Computed values

Formula	Symmetry	Theory	Second-order elastic constant C33 [GPa]	Second-order elastic constant C44 [GPa]	ν_VRH	Longitudinal wave speed c_L in a polycrystal [km/s]	Transverse elastic wave velocity in the polycrystal [km/s]	Debye temperature from elastic constants [K]
GaHf4PC2	P-6m2	PBEsol	288.3	127.9	0.223	5.274	3.151	417.6
CaSiTeO6	P-6c2	PBEsol	160.2	32.97	0.297	6.655	3.574	520.0